clean Ru(0001) surface, surface Ru atom (bonded to 9 Ru, and to Pt of the adsorbate; level with the adsorbate-free surface's top heavy atom; one of 3 alike) beside intact adsorbed Pt(MeCp)Me3, coverage 0.99 per nm² by r²SCAN ΔSCF on r²SCAN+rVV10 geometries (remark: its lab check passed, but had no case like this; partly dissociated, with a bond stretched by over 18%; at best metastable, as a reacted form is lower) => core-level Ru 3d5/2 binding energy (from the Fermi level, calibrated to one measured line) 279.69 eV, core-level Ru 3d5/2 binding-energy shift (relative to the substrate's own line) -0.30 eV, initial-state part of the Ru 3d5/2 shift (relative to the substrate's own line) -0.24 eV, final-state (screening) part of the Ru 3d5/2 shift (relative to the substrate's own line) -0.06 eV
Cl-terminated Si0.5Ge0.5(100)-(2×1) (one Cl per dimer atom), Ru atom (bonded to 4 O) of intact adsorbed RuO4, coverage 0.82 per nm² by HSE06 ΔSCF on r²SCAN+rVV10 geometries (remark: its lab check passed, but had no case like this; one random arrangement of the alloy; its calibration, in a metal, may not carry over; at best metastable, as a reacted form is lower; a bond of the surface opens; less sure, as electrons probably drifted into a level that the hole pulls down; functionals disagree widely; less sure for a transition metal in a compound) => core-level Ru 3d5/2 binding energy (from the vacuum level of the adsorbate-free surface, calibrated to one measured line) 290.31 eV
(2×2)-O_fcc/Pt(111) at θ_O = 0.25, Ru atom (in C5H5Ru; bonded to 5 C, and to O and 2 Pt of the surface) of the adsorbed product of the step RuCp2 → Ru(C5H5)* + C5H5*, coverage 0.94 per nm² by r²SCAN ΔSCF on r²SCAN+rVV10 geometries (remark: its lab check passed, but had no case like this; the program warned about the relaxation's electronic state; its calibration, in a metal, may not carry over; the product may have lower forms; less sure for a transition metal in a compound) => core-level Ru 3d5/2 binding energy (from the Fermi level, calibrated to one measured line) 280.26 eV